First-principles data

## vapor-phase reaction of Ir(acac)(CO)₂ with Si₂H₆ to form the oxidative-addition product Ir(SiH₃)₂(acac)(CO)₂, acac: acetylacetonate
PW6B95-D3(BJ)//ωB97X-D3(BJ) results
remark: the same calculation in ωB97M-V missed its lab check on activation energies
enthalpy of activation at 298 K (singlet pathway, from separated reactants): 72.5 kJ/mol

## the gas-phase reaction Si(CH3)2(N(CH3)2)2 + SiH3OH → Si(CH3)2(OSiH3)(N(CH3)2) + HN(CH3)2, second reactant: a molecular model of a lone silanol, in its smallest model; surface modeled: silica
r²SCAN-D4//ωB97X-D3(BJ) results
remark: not checked against measurements; part of the path wasn't followed, so the barrier may be higher
enthalpy of activation at 298 K (singlet pathway, from separated reactants): 38.9 kJ/mol

## gas-phase reaction Si(NMe2)4 + NH3 → Si(NH2)(NMe2)3 + HNMe2
r²SCAN-D4//PBE0-D3(BJ) results
remark: not checked against measurements; the barrier from the reactants' complex may be much higher
enthalpy of activation, ΔH‡, at T = 298 K for a single step, with separated reactants as the zero of enthalpy: 139.3 kJ/mol

## gas-phase reaction Ti(OMe)4 + H2O → Ti(OH)(OMe)3 + MeOH
CCSD(T)//PBE0-D3(BJ) results
remark: not checked against measurements; the saddle lies below the separated products; the barrier from the reactants' complex may be much higher
enthalpy of activation, ΔH‡, at T = 298 K for a single step, with separated reactants as the zero of enthalpy: 5.7 kJ/mol

## gas-phase reaction Nb(NMe2)5 + NH3 → Nb(NH2)(NMe2)4 + HNMe2
r²SCAN-D4//PBE0-D3(BJ) results
remark: not checked against measurements; the barrier from the reactants' complex may be much higher
enthalpy of activation, ΔH‡, at T = 298 K for a single step, with separated reactants as the zero of enthalpy: 22.6 kJ/mol

## the gas-phase reaction B(NEt2)3 → BH(NEt2)2 + EtN=CHMe
PBE0-D3(BJ) results
remark: not checked against measurements
one-step enthalpic barrier at 298 K: 272.4 kJ/mol
Δ‡S (one step, 298 K, 1 bar): 17 J/(mol K)

## gas-phase reaction MoO2Br2 + SiH(OSiH3)3 → Mo(OSi(OSiH3)3)(OH)Br2, second reactant: a molecular model of a hydride; surface modeled: silica
PBE0-D3(BJ)//ωB97X-D3(BJ) results
remark: not checked against measurements
enthalpy of activation at 298 K (singlet pathway, from separated reactants): 156.4 kJ/mol

## gas-phase oxidative addition Rh(acac)(cod) + HCl → RhH(acac)(cod)Cl, acac: acetylacetonate, cod: 1,5-cyclooctadiene
r²SCAN-D4//ωB97X-D3(BJ) results
remark: the same calculation in ωB97M-V missed its lab check on activation energies
enthalpy of activation at 298 K (singlet pathway, from separated reactants): 27.3 kJ/mol

## metathesis reaction SiBr₄ + SiH₂Cl₂ → SiBr₃Cl + SiH₂BrCl in the gas phase
PBE0-D3(BJ)//ωB97X-D3(BJ) results
remark: not checked against measurements
enthalpy of activation at 298 K (singlet pathway, from separated reactants): 168.7 kJ/mol

## abstraction reaction SnCl₂ + H → SnCl + HCl in the gas phase
PBE0-D3(BJ)//ωB97X-D3(BJ) results
remark: the same calculation in ωB97M-V missed its lab check on activation energies
enthalpic barrier at 298 K from infinitely separated reactants along the doublet reaction path: -20.7 kJ/mol

## the gas-phase reaction Pb(NEt2)4 → Pb(NHEt)(NEt2)3 + C2H4
ωB97M(2)//PBE0-D3(BJ) results
remark: not checked against measurements
one-step enthalpic barrier at 298 K: 239.1 kJ/mol

## gas-phase reaction BCl2(NEtMe) → BHCl2 + MeN=CHMe
CCSD(T)//PBE0-D3(BJ) results
remark: not checked against measurements
one-step enthalpic barrier at 298 K: 249.8 kJ/mol

## the gas-phase abstraction Ir(EtCp)(chd) + H → Ir(cyclo[CH2CHCHCHCHCH])(EtCp) + H2, chd: 1,3-cyclohexadiene
PW6B95-D3(BJ)//ωB97X-D3(BJ) results
remark: the same calculation in ωB97M-V missed its lab check on activation energies
enthalpic barrier at 298 K from infinitely separated reactants along the doublet reaction path: 6.2 kJ/mol

## gas-phase reaction SbH2(OH) → SbH + H2O
r²SCAN-D4//PBE0-D3(BJ) results
remark: not checked against measurements; the products need a change of spin
one-step enthalpic barrier at 298 K: 190.5 kJ/mol

## gas-phase reaction MoO2Br2 + SiF(OSiH3)3 → MoO(OSi(OSiH3)3)Br2F, second reactant: a molecular model of a fluoride; surface modeled: silica
PW6B95-D3(BJ)//ωB97X-D3(BJ) results
remark: not checked against measurements; part of the path wasn't followed, so the barrier may be higher
enthalpy of activation at 298 K (singlet pathway, from separated reactants): 73.1 kJ/mol

## the gas-phase ligand exchange MoO2Cl2 + Si2H6 → MoH(O)2Cl + SiH3SiH2Cl
ωB97M-V//ωB97X-D3(BJ) results
remark: not checked against measurements
enthalpy of activation at 298 K (singlet pathway, from separated reactants): 107.3 kJ/mol

## gas-phase reaction Ge(vinyl)Cl3 → GeHCl3 + C2H2
PBE0-D3(BJ) results
remark: not checked against measurements
one-step enthalpic barrier at 298 K: 397.3 kJ/mol
Δ‡S (one step, 298 K, 1 bar): -3 J/(mol K)

## the gas-phase reaction Zn(OiPr)2 + H2S → Zn(OiPr)(SH) + iPrOH
PBE0-D3(BJ) results
remark: not checked against measurements; the reactants first form a complex; the barrier from the reactants' complex may be much higher
enthalpy of activation, ΔH‡, at T = 298 K for a single step, with separated reactants as the zero of enthalpy: -27.7 kJ/mol
S(TS) − ΣS(separated reactants) at 298 K and 1 bar, one step: -159 J/(mol K)

## protonolysis reaction Ga(CH₃)₃(g) + HI(g) → Ga(CH₃)₂I(g) + CH₄(g)
r²SCAN-D4//ωB97X-D3(BJ) results
remark: the same calculation in ωB97M-V missed its lab check on activation energies
enthalpy of activation at 298 K (singlet pathway, from separated reactants): -5.1 kJ/mol

## gas-phase reaction AsH2(OiPr) → AsH2(OH) + propene
r²SCAN-D4//PBE0-D3(BJ) results
remark: not checked against measurements
one-step enthalpic barrier at 298 K: 222.3 kJ/mol

## gas-phase reaction Hf(nPr)(NMe2)3 → HfH(NMe2)3 + propene
ωB97M(2)//PBE0-D3(BJ) results
remark: not checked against measurements
one-step enthalpic barrier at 298 K: 137.3 kJ/mol

## gas-phase reaction Ru(EtCp)Me(CO)2 + H2 → RuHMe(CO)2 + EtCpH
CCSD(T)//PBE0-D3(BJ) results
remark: not checked against measurements; the saddle lies below the separated products; oxidative addition wasn't searched
enthalpy of activation, ΔH‡, at T = 298 K for a single step, with separated reactants as the zero of enthalpy: 243.2 kJ/mol

## the gas-phase reaction ZnCl(OiPr) → ZnHCl + Me2CO
ωB97M-V//PBE0-D3(BJ) results
remark: not checked against measurements
one-step enthalpic barrier at 298 K: 131.0 kJ/mol
one-step Gibbs energy of the transition state relative to the reactants at 298 K and 1 bar: 133 kJ/mol
one-step Gibbs energy of the transition state relative to the reactants at 500 K and 1 bar: 133 kJ/mol
one-step Gibbs energy of the transition state relative to the reactants at 700 K and 1 bar: 133 kJ/mol

## metathesis reaction BCl₃ + SiH(CH₃)₃ → BHCl₂ + SiCl(CH₃)₃ in the gas phase
CCSD(T)//ωB97X-D3(BJ) results
remark: not checked against measurements
enthalpy of activation at 298 K (singlet pathway, from separated reactants): 65.7 kJ/mol